Calculated properties

Within DFT (r2SCAN), the monoclinic NaAsS$_{2}$(001) surface (C2/c, monoclinic) (11.0 Å thick film) is found to have an electron affinity of 3.91 eV. A neutral vacancy on the molybdenum sublattice (next to 6 Mo and 2 W) in tetragonal Mo$_{8}$W (I4/mmm, tetragonal) (W-rich limit, 27-atom supercell) was studied in DFT (PBEsol) (remark: doubtful), where its defect formation energy equals 3.25 eV. the hexagonal PbPdLa(10$\bar{1}$0) surface (P$\bar{6}$2m, hexagonal) (20.1 Å thick film) was studied in vdW-DF3-opt2, where its computed band gap E$_{g}$ equals 0.00 eV. Within r2SCAN+D3(BJ), a neutral vacancy on the gallium sublattice (next to 8 Ta) in hexagonal Ga$_{5}$Ta$_{6}$ (P6$_{3}$/mmc, hexagonal) (Ta-rich limit, 44-atom supercell) is found to have a defect formation energy of 2.58 eV. The (11-20) surface of Hf2NbMoC4 (R3m) (8.0 Å film) was studied in MS0 (remark: doubtful: it includes the strain energy of another functional's geometry), where its γ$_{surf}$ equals 3.09 J m⁻². Within DFT (r2SCAN), monoclinic ScYN$_{2}$ (C2, monoclinic) is found to have a lattice parameter a of 5.772 Å, a lattice parameter b of 9.991 Å and a unit-cell edge length c of 5.768 Å. The (100) surface of ScHf2Si2 (P4/mbm) (7.0 Å film) was studied in DFT (PBEsol), where its workfunction equals 3.71 eV. A copper substitutional on platinum (site 2 of 2) in D022 Pt$_{3}$V (substitution level 1/24) was studied in SevenNet-0 (machine-learned potential), where its energy of substitution equals 0.45 eV. the monoclinic TlPO$_{3}$(001) surface (P2$_{1}$/c, monoclinic) (18.1 Å thick film) was studied in r2SCAN+rVV10, where its ionisation energy equals 6.88 eV. Within DFT (r2SCAN), the orthorhombic Pd$_{2}$SrSb(100) surface (Pnma, orthorhombic) (11.6 Å thick film) is found to have a density of electronic states g(E) within roughly 0.2 eV on either side of the Fermi level of 0.545 states/eV per atom. the tetragonal FeNb$_{2}$(100) surface (I4/mcm, tetragonal) (9.0 Å thick film) was studied in DFT (PBEsol), where its density of electronic states g(E) within roughly 0.2 eV on either side of the Fermi level equals 1.217 states/eV per atom, its near-E$_{F}$ spin polarization equals -0.06 % and its maximum atom-resolved spin moment equals 0.520 Bohr magnetons. Within r2SCAN+D3(BJ), As substituting for Te (next to 3 Hf) in Hf2TaSe4Te2 (P3m1) (1 in 8) is found to have a lattice parameter a of 3.715 Å, a unit-cell edge length c of 19.22 Å, a mean distance between the dopant and its 3 nearest neighbours of 2.642 Å and a relative change in mean atomic volume of -1.187 %. Within hybrid DFT (HSE06), trigonal Nb$_{4}$Ba$_{5}$O$_{15}$ (P$\bar{3}$m1, trigonal) is found to have an E$_{form}$ of -3.09 eV/atom. A thallium substitutional on indium in tetragonal Ga$_{3}$InIr$_{4}$La$_{2}$ (P$\bar{4}$m2, tetragonal) (substitution level 1/4) was studied in optPBE-vdW (remark: doubtful: it includes the strain energy of another functional's geometry), where its energy of substitution equals 0.99 eV. A phosphorus substitutional on carbon in monoclinic LaCO (C2/m, monoclinic) (substitution level 1/8) was studied in DFT (LDA) (remark: doubtful: the moment doesn't fit the electron count, so bands are partly filled on this k-mesh), where its total spin magnetic moment of the cell equals 0.848 Bohr magnetons and its maximum atom-resolved spin moment equals 0.326 Bohr magnetons. Within PET-OMat-S (machine-learned potential), the tetragonal HgRb$_{2}$GeSe$_{4}$(001) surface (I$\bar{4}$2m, tetragonal) (10.4 Å thick film) is found to have a γ$_{surf}$ of 0.43 J m⁻². Neutral antisite boron on the gallium sublattice in trigonal GaBNP (P3m1, trigonal) (supercell size: 36 atoms) was studied in hybrid DFT (HSE06), where its computed largest eigenvalue gap in the neighborhood of the Fermi level equals 1.219 eV and its computed energy gap between occupied and unoccupied states equals 1.219 eV. Within DFT (r2SCAN), a neutral nitrogen interstitial in orthorhombic Al$_{3}$Ag$_{4}$ (Immm, orthorhombic) (supercell size: 35 atoms) is found to have a displacement d$_{max}$ of the most displaced host atom of 0.240 Å. the tetragonal MoNbN(100) surface (P4/nmm, tetragonal) (7.7 Å thick film) was studied in TM (remark: doubtful: it includes the strain energy of another functional's geometry), where its γ$_{surf}$ equals 3.51 J m⁻². Within rev-vdW-DF2, a neutral vacancy on the palladium sublattice (site 3 of 3) in monoclinic Pd$_{3}$RhGe$_{4}$ (Pm, monoclinic) (32-site supercell, all Δμ = 0 relative to the elemental phases) (remark: doubtful: it includes the strain energy of another functional's geometry) is found to have a defect formation energy of 1.37 eV. Neutral antisite cobalt on the platinum sublattice (next to 2 Co, 2 Ni and 8 Pt) in orthorhombic NiPt$_{6}$Co$_{2}$ (Fmmm, orthorhombic) (supercell size: 27 atoms) was studied in DFT (r2SCAN), where its density of electronic states g(E) within roughly 0.4 eV on either side of the Fermi level equals 0.778 states/eV per atom, its near-E$_{F}$ spin polarization equals -49.38 %, its total spin magnetic moment of the cell equals 23.6 Bohr magnetons and its maximum atom-resolved spin moment equals 2.251 Bohr magnetons. Within HSE12, a carbon substitutional on nitrogen (next to 5 Hf and 1 Zr) in monoclinic Zr$_{2}$Hf$_{3}$N$_{4}$ (C2/m, monoclinic) (doped with 25% carbon) is found to have a density of electronic states g(E) within roughly 0.4 eV on either side of the Fermi level of 0.287 states/eV per atom. orthorhombic SrBaO$_{2}$ (Cmmm, orthorhombic) was studied in AM05, where its computed band gap E$_{g}$ equals 2.08 eV. A neutral vacancy on the strontium sublattice in tetragonal Ga$_{2}$Ca$_{2}$Sr (P4/mbm, tetragonal) (30-site supercell, all Δμ = 0 relative to the elemental phases) was studied in DFT (r2SCAN) (remark: doubtful), where its defect formation energy equals 1.15 eV. Pt substituting for Au in Au2Sn3 (R-3c) (1 in 12) was studied in MACE-MPA-0 (machine-learned potential), where its energy of substitution equals -0.97 eV. Within r2SCAN+rVV10, the tetragonal Al$_{4}$CuCo$_{2}$Ru(100) surface (I4/mmm, tetragonal) (9.8 Å thick film) is found to have a workfunction of 5.01 eV. A 2D form of monoclinic HfSeTe (Pm, monoclinic) (number of layers: 1) was studied in HSE12s (remark: doubtful), where its computed band gap E$_{g}$ equals 0.33 eV. A sheet of Janus SnSSe (P3m1) (2 layers) was studied in DFT (LDA), where its electron band mass equals 0.32 m0. Within DFT (r2SCAN), a neutral Mo-on-Ta antisite (site 2 of 2) in Ta3Mo5 (Cmmm) (32-atom cell) is found to have a mean outward displacement of first-shell atoms from the defect site of -0.023 Å and a displacement d$_{max}$ of the most displaced host atom of 0.025 Å. A lanthanum substitutional on calcium in kutnahorite (MnCaC$_{2}$O$_{6}$) (substitution level 1/4) was studied in WC, where its total spin magnetic moment of the cell equals 19 Bohr magnetons and its maximum atom-resolved spin moment equals 4.419 Bohr magnetons. Within HSE06@PBE, the trigonal GaAlN$_{2}$(11$\bar{2}$0) surface (P3m1, trigonal) (6.3 Å thick film) is found to have an ionisation energy of 6.69 eV. A neutral vacancy on the arsenic sublattice in trigonal BiK$_{3}$As$_{6}$Se$_{12}$ (P$\bar{3}$, trigonal) (supercell size: 44 atoms) was studied in HLE17, where its maximum atom-resolved spin moment equals 0.321 Bohr magnetons.